cubic Co2HfSi [Fm-3m, #225]
functional: r2SCAN
formation energy: -0.57 eV/atom

MgBe2TeO6 [Pc]
functional: r2SCAN
formation energy: -2.18 eV/atom

cubic YCo3C [Pm-3m, #221]
functional: r2SCAN
formation energy: -0.03 eV/atom

monoclinic ordered MoTe1.4Se0.6 [Cm, #8]
functional: r²SCAN+rVV10
formation energy: -0.43 eV/atom

SrZnSi [P63/mmc]
functional: PBE
formation energy: -0.44 eV/atom

Rb2MgF4 [Fd-3m]
functional: r2SCAN
formation energy: -3.20 eV/atom

MgIn2Te4 [I-42m]
functional: r²SCAN+rVV10
formation energy: -0.50 eV/atom

ScHf2B5C [Amm2]
functional: r2SCAN
formation energy: -0.88 eV/atom